pristine Ti(0001), surface Ti atom (bonded to 9 Ti, and to 2 C and 2 O of the adsorbate; 0.3 Å above the adsorbate-free surface's top heavy atom) beside reacted Mo(CO)6 (split into C4MoO4 (on Ti), C (on Ti), O (on Ti) and CO (on Ti)), coverage 0.84 per nm²
functional: r²SCAN+rVV10
remark: other products may be lower
minimum bond distance r_min(Ti–Ti): 2.75 Å
maximum bond distance r_max(Ti–Ti): 3.23 Å
closest Ti–C contact distance to the adsorbate: 2.04 Å
maximum Ti–C bond distance to the adsorbate: 2.05 Å
closest Ti–O contact distance to the adsorbate: 2.06 Å
maximum Ti–O bond distance to the adsorbate: 2.12 Å

monoclinic HfO2 (P21/c), barium-on-hafnium substitution complexed with a niobium-on-hafnium substitution, charge -1, atom: Nb with 7 O at 1.87 to 2.37 Å, part of the defect
functional: r²SCAN ΔSCF
remark: such values missed their lab check, which had only other elements
Nb 3d BE shift referenced to the niobium-on-hafnium defect with charge +1: -0.75 eV
initial-state term of ΔE_B(Nb 3d) (reference: Nb on the Hf site, defect charge +1): -0.79 eV
Nb 3d XPS shift due to final-state effects (referenced to niobium substituting for hafnium in the +1 charge state): 0.04 eV

O on N's site with added H near the interface of pseudomorphic Al0.25Ga0.75N on GaN(0001), 4.2 Å into the GaN from interface 1, the Ga face, (0001), of GaN against Al0.25Ga0.75N
functional: HISS
remark: one site in one model; shallow levels aren't counted; the passivant doesn't stay bonded at the defect
stable charge state at the VBM of GaN: 2 e
lowest-energy charge state with the Fermi level at the GaN CBM: 0.00 e

H-covered Si0.5Ge0.5(100) surface (2×1, 1 H on each dimer atom), etch step (*Ge)(*Si)(*SiH)GeH + H2O(g) → (*Ge)(*Si)GeH(OH) + *SiH2 (H2O breaking the Ge-Si dimer bond), at the Ge that starts bonded to H at 1.54, Si at 2.40, Si at 2.46 and Ge at 2.44 Å, whose 2.46 Å bond breaks, 1.22 nm² cell
functional: r²SCAN+rVV10
remark: this method missed its lab check on barriers; one random arrangement of the alloy
activation energy E_a with respect to the adsorbed reactant state: 1.52 eV
barrier height relative to the separated reactants: 1.26 eV
energy barrier for the reverse reaction: 1.34 eV
largest energy rise from any state to a later one on the reaction profile (overall barrier): 1.52 eV

single-layer SnS2 stacked on polar single-layer In2Te3 with the α-In2Se3 structure, 2×2 on √3×√3 cells, rotated by 30°, the polar layer strained to fit, the polar layer's dipole away from SnS2, which lies on its sixfold side
functional: rev-vdW-DF2
remark: not checked against measurements; rough, as the gap is nearly or fully closed
valence band maximum of SnS2 relative to that of the polar layer: -1.368 eV
E_v of SnS2 (vacuum level below the polar layer set to zero): -5.967 eV
CBM offset ΔE_CBM of SnS2 referenced to the polar layer: -0.466 eV
vacuum-aligned CBM of SnS2 (vacuum reference below the polar layer): -4.536 eV

amorphous InZnO_x (In/Zn = 1/2), Zn atom (bonded to 4 O; 3.51 Å from the defect) at an O vacancy (charge 0; the missing O was bonded to 2 In and 2 Zn; nearest metals Zn at 2.1 Å, Zn at 2.2 Å, In at 2.3 Å, In at 2.6 Å and Zn at 3.3 Å)
functional: r2SCAN
remark: such values missed their lab check; a learned potential made the glass
nuclear quadrupole coupling constant C_Q of ⁶⁷Zn: -18.5 MHz
EFG asymmetry parameter η: 0.36

oxygen vacancy (V_O) close to the interface between amorphous HfO2 and amorphous SiO2, 1.3 Å into the amorphous HfO2 from interface 2, total charge +1, reaction: H in the O vacancy → the vacancy + H on a nearby anion
functional: r2SCAN
remark: one path at one site in one model; not checked against measurements
barrier for the forward reaction: 2.94 eV
barrier height for the reverse reaction: 0.19 eV
reaction energy: 2.75 eV

a Si dangling bond (backed by one Ge, one O and one Si) near the interface of SiO2 on Si0.5Ge0.5(001) strained to Si, 0.7 Å into the Si0.5Ge0.5 from interface 2, total charge 0, reaction: Si• + HF → Si-F + H
functional: LC-ωPBE
remark: one path at one site in one model; the released atom ends up bonded, not free; an end point may not be fully relaxed; the path dips below its start; the path dips below its end; not checked against measurements
reaction energy: -0.84 eV

wurtzite CdS (P63mc), Br on S's site, with the pure elements as reservoirs
functional: HSE06
remark: not checked against measurements
energy of defect formation with the Fermi level at the gap centre: -0.35 eV
preferred defect charge q with the electron chemical potential at mid-gap: 1 e
E_form at the VBM (q = +1): -1.46 eV

Cr substituting for Al at the Σ3 (111)[1-10] symmetric tilt grain boundary in CsCl-type RhAl, one solute atom per 0.61 nm²
functional: r2SCAN
remark: not checked against measurements
ΔE_seg for the lowest-energy segregation site, bulk RhAl substitutional reference (negative = attractive): 0.03 eV

unpassivated Ge(100) reconstructed into asymmetric dimers with p(2×2) periodicity, band of the symmetric C-H stretch of CH2 bonded to C and N (the lower in wavenumber of 2 such; one mode per cell) at the reacting site after the step Hf(NEtMe)4 → Hf(NEtMe)3* + NEtMe*, 1.3 nm² cell
functional: PBEsol
remark: another conformer than in r2SCAN+rVV10; the product may have lower forms
mean length of the bonds involved in the stretch: 1.115 Å

amorphous GaZnO_x (Ga/Zn = 1/5), O atom (neighbours Ga at 1.88 Å (which has 4 O), Zn at 1.95 Å (4 O), Zn at 1.99 Å (4 O), Zn at 2.24 Å (5 O); 2.49 Å from the defect) at an O vacancy with one H 2.4 Å away (charge -1; as H on metal; the missing O was bonded to 4 Zn; the metals nearest to the vacant site are Zn at 1.6 Å, Zn at 1.6 Å, Zn at 1.8 Å, Zn at 2.3 Å and Zn at 3.2 Å)
functional: r²SCAN ΔSCF
remark: not checked against measurements; a learned potential made the glass; the structure isn't a minimum in HSE06; it may ionize in a larger cell; metals trap two of the electrons, and in HSE06 such forms are almost never as stable as charge +1; without the cell's charged background, about 0.2 eV higher per unit of positive charge
O 1s binding energy relative to the average for oxygen in the defect-free film: 0.16 eV

GaN(10-10) surface with one NH2 bonded to each topmost Ga atom and one H to each topmost N atom, reaction N-H* + AlMe3 → N-AlMe2* + CH4 (first ligand exchange), 0.99 nm² cell
functional: r²SCAN+rVV10
zero-point energy correction to the activation barrier from the adsorbed state: -0.13 eV
change in zero-point energy from the separated reactants to the transition state: -0.06 eV
zero-point vibrational energy (ZPVE) correction to the adsorption energy prior to reaction: 0.07 eV
vibrational zero-point energy of the separated products relative to the separated reactants: -0.03 eV

diffusion of the pair of substitutional Mn and a vacancy on Si sites in bulk C11b MoSi2
functional: PBEsol
remark: not checked against measurements
activation barrier for migration: 0.70 eV

reaction Ti(CH3)Cl3* → TiCl3* + CH3* on Si-terminated C54-TiSi2(111) precovered with 8.8 CH3 per nm², 1.36 nm² cell
functional: rev-vdW-DF2
remark: this method missed its lab check on clean surfaces' barriers; the surface itself rearranges; an adsorbed state may be short-lived; it may split as it lands; the layer rearranges into a higher form than its reference, and a lower one may exist; may include a further rebuilding of the surface; only an estimate, as no saddle converged
activation energy from the adsorbed reactant: 2.35 eV

Ca/Nb co-doped zinc-blende GaN (8.33% Ca and 4.17% Nb, as fractions of cation sites), stress-free, one quasi-random Ga42Ca4Nb2N48 cell
functional: r2SCAN
remark: not checked against measurements
cell parameter a: 4.576 Å

aqueous cleavage of the Si-N bond of SiCl(OH)2-NHSiH3 (a cluster model of nitride with leftover Cl) by HF2⁻, 3 further explicit waters, etchant at 1 mol/L, associative path
functional: r²SCAN-D4/SMD//B3LYP-D4
remark: this method missed its lab check
free energy of the pre-reaction complex with respect to the isolated reactants at 25 °C: -2.4 kJ mol⁻¹
ΔG(separated reactants → intermediate adduct) at 25 °C: -13.9 kJ mol⁻¹
ΔG of TS2 vs. separated reactants (Si–N cleavage, 25 °C): -9.0 kJ mol⁻¹
product-complex free energy at 25 °C, referenced to the free reactants: -56.5 kJ mol⁻¹

bare GaSb(110) surface, reaction CCl4(g) → CCl3* + Cl* (dissociative adsorption; CCl3 goes to the Sb atom and Cl to the Ga atom) at two bonded surface atoms (bare Ga and bare Sb), 1.58 nm² cell
functional: r²SCAN+rVV10
new C-Sb bond length in the product: 2.24 Å
new Cl-Ga bond length in the product: 2.20 Å

wurtzite AlN (P63mc), B on Al's site next to Zr on Al's site, in its lowest form at each charge
functional: HSE06
remark: not checked against measurements
ε(+1/0) − E_VBM at ΔV/V = -1.5% (hydrostatic): 4.350 eV
ε(+1/0) − E_VBM at ΔV/V = +1.5% (hydrostatic): 4.312 eV
ε(+1/0) − E_VBM at -2% biaxial (001) strain: 4.610 eV
ε(+1/0) − E_VBM at +2% biaxial (001) strain: 4.071 eV
ε(+1/0) − E_VBM for the lowest-energy orientation under [100] uniaxial stress at -1% strain: 4.372 eV
ε(+1/0) − E_VBM for the lowest-energy orientation under [100] uniaxial stress at +1% strain: 4.263 eV

a shorted capacitor of polar (Pca21) Hf0.5Zr0.5O2 (001) between Hf(0001) electrodes, 8 cation planes thick, ordered alloy, hcp Hf strained to fit the film, abrupt single-domain model, polarization counted from cubic fluorite, polarized from bottom to top, with one O moved from the film's outermost layer into the electrode at the top interface, one per 79 Å², neutral cell
functional: LDA on r²SCAN+rVV10 geometries
remark: the same calculation in r2SCAN+rVV10 missed its lab check; the electrode is strained by up to 5.1%
E(O moved into electrode) − E(O on its original site): -0.72 eV

thermal ALD of CuAl2 on Al/Cu-terminated θ-CuAl2(101) from Cu(hfac)(cod), then AlI3, then H2, doses: 10 Pa for 2 s then 100 Pa for 10 s then 100 Pa for 10 s, with 5 s purges, cod: 1,5-cyclooctadiene, hfac: hexafluoroacetylacetonate
functional: a mean-field microkinetic model on rev-vdW-DF2 (worse than guessing on published processes)
remark: this model missed its lab check; the precursor already loosens a ligand as it lands; the model has no sink for the precursor's carbon, so any that stays limits growth; saturation is unsure, as dense layers rebuild the surface; no growth of CuAl2, with solid AlF3 favoured; that may be false, as this functional puts deposition too far uphill
net Al GPC at 100 °C: 0.00 atoms/nm²
net Cu GPC at 100 °C: 0.00 atoms/nm²

LiF(100), ligand transfer F* + ZrCl4 → Cl* + ZrFCl3, which hands Cl to a top Li atom (originally bonded to 5 F), 1.18 nm² cell
functional: r²SCAN+rVV10
remark: not checked against measurements
lowest bound-state energy found, referenced to the separated reactants: -1.14 eV
ΔE (most strongly bound state found → separated products): 1.24 eV

TaN (P-62m), Os on Ta's site, the lowest of the inequivalent sites
functional: optB86b-vdW on r²SCAN geometries
remark: not checked against measurements; may not be converged with the cell's size
defect formation energy of dissolved Os, chemical potentials fixed by bulk Os and bulk Ta: 3.97 eV

HfZrO4 (P-1), Sr on Hf's site, an ordered alloy
functional: HSE06
remark: this charge state isn't settled
Sr–O nearest-neighbour bond length for charge +2: 2.31 Å
displacement of Sr from the lattice site in charge state +2: 0.77 Å

amorphous InGaO_x (In/Ga = 2/1), In atom (bonded to 5 O; to 6 O without the defect; 2.50 Å from the defect) at interstitial H (charge -1; as a hydroxyl; nearest metals In at 2.4 Å, In at 2.5 Å, In at 2.5 Å, In at 2.9 Å and Ga at 3.2 Å)
functional: HSE06 on r²SCAN geometries
remark: such values missed their lab check, which had only other elements; a learned potential made the glass; it may ionize in a larger cell; metals trap two of the electrons, and in HSE06 such forms are almost never as stable as charge +1; includes a lasting rearrangement of the glass; the sign means little, as η is near 1
¹¹⁵In C_Q: 242 MHz

Pt (Fm-3m), bound vacancy–argon pair
functional: RPBE on rescaled r²SCAN geometries
remark: not checked against measurements; run without spin, though r2SCAN would give the crystal moments; the small cell strains the interstitial, raising its energy
log10 of the vacancy concentration per host atom required to trap 50% of the Ar at 100 °C: -64.5
log10 of the vacancy concentration per host atom required to trap 50% of the Ar at 400 °C: -35.3
log10 of the vacancy concentration per host atom required to trap 50% of the Ar at 800 °C: -21.8

amorphous-phase In2O3, O atom (bonded to 4 In; to 3 In without the defect; 3.19 Å from the defect) at an O vacancy holding one H (charge +1; as H on metal; the missing O was bonded to 3 In; nearest metals In at 2.1 Å, In at 2.2 Å, In at 2.3 Å, In at 3.1 Å and In at 3.2 Å)
functional: r2SCAN
remark: such values missed their lab check; a learned potential made the glass; the sign means little, as η is near 1
¹⁷O NMR quadrupolar coupling parameter C_Q: -2.13 MHz
EFG asymmetry parameter η: 0.97

gaseous SeCl(NEt2), name: chloro(diethylamido)selenium
functional: binary-encounter-Bethe (BEB) theory on Hartree-Fock orbitals with an ωB97M-V threshold
remark: not checked against measurements
total ionisation cross section σ_ion for 70 eV electrons: 19.6 Å²
total ionisation cross section σ_ion for 100 eV electrons: 18.9 Å²
total ionisation cross section σ_ion for 200 eV electrons: 14.8 Å²
total ionisation cross section σ_ion for 500 eV electrons: 8.58 Å²
total ionisation cross section σ_ion for 1000 eV electrons: 5.17 Å²

cluster of 5 zinc atoms on the otherwise adsorbate-free (110) face of rutile TiO2, lowest form found, unreacted with the surface
functional: r²SCAN+rVV10
remark: this method missed its lab check; depends on the slab's thickness; the flat form isn't level
E_b/n relative to isolated adatoms (positive = attractive): 0.64 eV
dissociation energy for loss of one atom as an isolated adatom: 0.35 eV
energy per metal atom referenced to the bulk phase of the metal: 0.65 eV
per-atom atomization energy of the supported cluster, to free atoms and the bare surface: 1.03 eV
energy required to break up into separate 3- and 2-atom clusters on the surface: 0.03 eV

Mo (Im-3m), randomly placed W atoms on Mo sites, 25.0 per 100 lattice sites, atoms at rest, averaged over directions
functional: PBEsol + Kubo-Greenwood
remark: the extrapolation to zero broadening is over 20% unsure; spin-orbit coupling, which is left out, would probably raise it
ρ_res: 1.1 uOhm cm
concentration-normalised residual resistivity of the defects: 0.044 μΩ cm per % of sites

gaseous SiH(OMe)2, name: hydridodimethoxosilicon
functional: binary-encounter-Bethe (BEB) theory on G0W0 levels//ωB97X-D3(BJ)
remark: not checked against measurements
total ionisation cross section σ_ion for 8 eV electrons: 0.000923 Å²
total ionisation cross section σ_ion for 10 eV electrons: 0.250 Å²
total ionisation cross section σ_ion for 12 eV electrons: 0.571 Å²
total ionisation cross section σ_ion for 15 eV electrons: 1.73 Å²
total ionisation cross section σ_ion for 20 eV electrons: 4.39 Å²
total ionisation cross section σ_ion for 30 eV electrons: 8.51 Å²

reaction Al(CH3)2Cl* → Al(CH3)2* + Cl* on Al-terminated γ-TiAl(110) precovered with 17.5 Al per nm², 1.37 nm² cell
functional: RPBE//rev-vdW-DF2
transition-state energy referenced to the vapour-phase reactant: -0.12 eV
transition-state energy relative to that on the clean surface, both referenced to the gas phase: 0.17 eV